[r²SCAN+rVV10 shifted to the HSE06 gap] Cs2Hg3Br8 (space group C2/m): photon energy hν at the 1 per micron onset of direct absorption = 3.77 eV, calculated blueshift of the absorption onset from the bandgap = 0.15 eV, photon energy hν at the 10 per micron onset of direct absorption = 4.07 eV, direct-transition absorption coefficient α(589 nm) = 0.00 per μm, maximum theoretical PV efficiency for a 0.5-micrometer-thick absorber (direct absorption only) = 0.3 %
[r²SCAN+rVV10] C11H11I2N5O4 (space group C2/c): distance to the convex hull = 270 meV per atom, E_coh = 4.74 eV per atom, ρ = 2.38 g/cm3, formation energy with SOC = -0.233 eV per atom
[r²SCAN] Sr2Ag4In3Sn (space group P-4m2): electron occupation of the 5s subshell per tin atom = 1.6, occupied Sn 5s band center relative to the Fermi level = -7.26 eV, electron occupation of the 5p subshell per tin atom = 3.1, occupied Sn 5p band center relative to the Fermi level = -2.60 eV
[r²SCAN+rVV10 shifted to the HSE06 gap] C7H8BiBr3Te (space group P21/c): index of refraction at 589 nm along a principal axis tilted 46° from a = 2.17, index of refraction along b at a wavelength of 589 nm = 2.20, index of refraction at 589 nm for light polarized 35° from the c-axis = 2.33
[r²SCAN] LaRuAl4Si2 (space group P4/mmm): G = 58.5 GPa, Young's modulus = 148 GPa, negative ratio of transverse to axial strain = 0.26, ρ = 4.60 g/cm3, bulk modulus −V(∂P/∂V) = 104 GPa, universal anisotropy index A^U = 0.03
[r²SCAN] PbPdTeO6 (space group P-31c): effective mass of electrons in the (001) plane = 1.9 mₑ, me* along c = 3.2 mₑ
[r²SCAN with spin–orbit coupling] Na2(OH)F (space group P21/m): Eg (r2SCAN+SOC) = 4.46 eV
[r²SCAN] Mn4Pd7Pt (space group P-1): enthalpy of formation = -0.42 eV per atom
[r²SCAN+U] NiIrF6 (space group P-31c): electron occupation of the 3d subshell per nickel atom = 8.1, DOS-weighted average of E − E_VBM over occupied Ni 3d states = -3.19 eV, electron occupation of the 5d subshell per iridium atom = 6.4, DOS-weighted average of E − E_VBM over occupied Ir 5d states = -3.21 eV, electron occupation of the 2p subshell per fluorine atom = 5.6, DOS-weighted average of E − E_VBM over occupied F 2p states = -4.78 eV
[r²SCAN] HfNiIrAl (space group F-43m): colour parameter L* = 69, CIE a* = 2, b* = 3, chroma (C*ab) = 4
[HSE] MgCoGaO4 (space group P4122): calculated electronic band gap = 4.09 eV
[r²SCAN] Mg2Pt3Cu2 (space group Cmmm): resistivity–mean free path product along the worst axis = 14.8 ×10⁻¹⁶ Ω m²